{"formula": "hexagonal iridium monoboride(11-20) slab", "sg": "No. 187", "case": "film thickness 4.5 Å", "xc": "r2SCAN", "vacuum work function [eV]": 5.49}
{"formula": "tetragonal Mn5Fe2Ni3(110) slab", "sg": "No. 123", "case": "film thickness 8.1 Å", "xc": "PBEsol", "remark": "doubtful", "vacuum work function [eV]": 4.74}
{"formula": "monoclinic Sc2CuGe2(010) slab", "sg": "No. 12", "case": "film thickness 4.0 Å", "xc": "vdW-DF3-opt1", "vacuum work function [eV]": 4.01}
{"formula": "monoclinic Pd4AuIn(100) slab", "sg": "No. 12", "case": "film thickness 4.2 Å", "xc": "PBEsol", "vacuum work function [eV]": 4.61}
{"formula": "tetragonal HfV2Ga4(101) slab", "sg": "No. 139", "case": "film thickness 12.0 Å", "xc": "HSEsol", "vacuum work function [eV]": 4.71}
{"formula": "tetragonal Ca3Mg2Al(110) slab", "sg": "No. 123", "case": "film thickness 10.8 Å", "xc": "PBEsol", "vacuum work function [eV]": 3.10}
{"formula": "orthorhombic Ag2ClF2(001) slab", "sg": "No. 70", "case": "film thickness 4.7 Å", "xc": "MS-PBEl", "vacuum work function [eV]": 6.24}
{"formula": "rhombohedral BaPd2Au(10-10) slab", "sg": "No. 166", "case": "film thickness 4.0 Å", "xc": "r2SCAN", "vacuum work function [eV]": 3.22}
{"formula": "tetragonal Au4In2SnSb(100) slab", "sg": "No. 139", "case": "film thickness 11.2 Å", "xc": "r2SCAN", "vacuum work function [eV]": 4.26}
{"formula": "orthorhombic Ba3Sr2Pt(100) slab", "sg": "No. 71", "case": "film thickness 8.8 Å", "xc": "r2SCAN", "vacuum work function [eV]": 2.43}
{"formula": "TaPd6Cu5", "case": "(010) thin film, ~12 Å slab cut parallel to the {110} planes of the tetragonal parent structure", "xc": "HISS", "vacuum work function [eV]": 4.49}
{"formula": "tellurium trioxide", "case": "Cl(O) center in a sheet, 1/24 substitution", "xc": "HSE06", "remark": "doubtful", "vacuum work function [eV]": 6.58}
{"formula": "Zr4NbPd3", "case": "(110) thin film, ~7 Å thick, outermost Pd replaced by Pt", "xc": "PBEsol", "vacuum work function [eV]": 4.09}
{"formula": "tetragonal CrRh4(110) slab", "sg": "No. 87", "case": "film thickness 8.4 Å", "xc": "r2SCAN", "remark": "doubtful", "vacuum work function [eV]": 4.49}
{"formula": "tetragonal YNiCuSi2(100) slab", "sg": "No. 119", "case": "film thickness 7.9 Å", "xc": "r²SCAN+rVV10", "vacuum work function [eV]": 4.26}
{"formula": "Ca3PtAl3Sn2", "case": "(10-10) thin film, ~12 Å thick, indexed on the ordered crystal's axes", "xc": "HSE06", "vacuum work function [eV]": 3.35}